Computed values

vapor-phase conversion of MoBr₄ and AlH₃ into MoHBr₃ and AlH₂Br by exchange of ligands by PBE0-D3(BJ)//ωB97X-D3(BJ) (remark: not checked against measurements) -> H(products) − H(reactants) at 298 K -41.3 kJ/mol
the second transition state in the aqueous cleavage of the Sn-O bond of Sn(OH)3-OSn(OH)3 (a cluster model of SnO2) by HF, no further explicit waters, etchant at 1 mol/L, a path on which the metal first binds the new group; at this point: H transfer by ωB97M-V/SMD//B3LYP-D4 -> WBI of the Sn–O bond to the leaving group 0.47, intrinsic atomic orbital partial charge on the central tin atom 2.06 e, IAO partial charge of the leaving oxygen atom -0.93 e